Y₂LaMg₅ (I4/mmm, No. 139), neutral La_Y, 40-atom host supercell, chemical potentials taken from the elemental phases by PBEsol → formation energy 0.13 eV
Al₄InZn₃Sr₂ (P4̄m2, No. 115), neutral V_Al (site 1 of 3), 30-atom host supercell, chemical potentials taken from the elemental phases by r2SCAN → formation energy 1.58 eV
SnGe₄SiN₈ (I4̄, No. 82), neutral V_Ge, 28-atom host supercell, chemical potentials taken from the elemental phases by TM (remark: doubtful: it includes the strain energy of another functional's geometry) → formation energy 7.46 eV
Pt₉ZrMg₂ (P4/mmm, No. 123), neutral Mg_Pt (site 1 of 4), 24-atom host supercell, chemical potentials taken from the elemental phases by MACE-MPA-0 (machine-learned potential) → formation energy 0.56 eV
Pd₃Pt₄Mn (I4/mmm, No. 139), neutral V_Mn, 32-atom host supercell, chemical potentials taken from the elemental phases by HSE06 (remark: doubtful: it includes the strain energy of another functional's geometry) → formation energy 3.50 eV
Pd₉MnHf₂ (P4/mmm, No. 123), neutral V_Pd (site 3 of 4), 24-atom host supercell, chemical potentials taken from the elemental phases by HSE06 (remark: doubtful: it includes the strain energy of another functional's geometry) → formation energy 2.25 eV
Ni₄CoHf (F4̄3m, No. 216), neutral V_Co, 24-atom host supercell, chemical potentials taken from the elemental phases by MACE-MPA-0 (machine-learned potential) → formation energy 1.20 eV
In₅PtBa (P4/mmm, No. 123), neutral Pt_In (3-fold site), 28-atom host supercell, chemical potentials taken from the elemental phases by PBEsol → formation energy 0.65 eV
Fr₅HF₄ (I4/m, No. 87), neutral V_F, 30-atom host supercell, chemical potentials taken from the elemental phases by r2SCAN → formation energy 6.02 eV
Cu₅Rh₄ (I4/mmm, No. 139), neutral V_Cu (next to 4 Cu and 8 Rh), 27-atom host supercell, Rh-rich regime by PBEsol → formation energy 1.64 eV
ZnRhRuTi (P4mm, No. 99), neutral Zn_Ru, 32-atom host supercell, chemical potentials taken from the elemental phases by r2SCAN → formation energy 0.06 eV
GaZn₃Nb₂ (R3̄m, No. 166), neutral V_Zn, 24-atom host supercell, chemical potentials taken from the elemental phases by r2SCAN → formation energy 1.82 eV